Calculated properties

## Si (Fd-3m, No. 227), cleavage through a sheet of interstitial F in the (111) plane, 1.95 F per nm² or 1 per 4 primitive cells of the plane, neutral cell, cut between atomic planes 2.36 Å apart
r2SCAN results
remark: not checked against measurements; may depend on the slab's thickness; less certain, as the guest may lift the face's reconstruction
change in relaxed work of separation per F atom (bulk-to-surface segregation energy, negative if embrittling): -3.04 eV
change in relaxed work of separation ΔW_sep/W_sep,0 relative to the pure crystal: -31.4 %
Griffith work of fracture after relaxation (both fracture surfaces together): 2.08 J m-2